Calculated properties

compound	case	functional	remark	lower limit of log10 of the uptake rate on Ru(0001) over that on SiO2 (250 °C)	upper limit of log10 of the uptake rate on Ru(0001) over that on SiO2 (250 °C)
clean Ru(0001) vs. amorphous SiO2 with 4.1 OH/nm²	initial uptake of tricarbonyl(2,3-dimethylbutadiene)ruthenium after the inhibitor (dimethylamino)trimethylsilane (100 Pa; a layer with a one-molecule gap in each cell wherever it stays), precursor at 10 Pa	transition-state theory on rev-vdW-DF2//r2SCAN+rVV10 (no better than guessing on published processes)	this method missed its lab check on sticking probabilities; first steps on ideal surfaces, not a film's selectivity; one patch of a glass that a learned potential made; the limits are for a further step that takes 1 s or no time; the slab has a lower form; this approach missed its lab check on selectivity; uptake on Ru(0001) may be too high; uptake on SiO2 is rough	24.0	26.3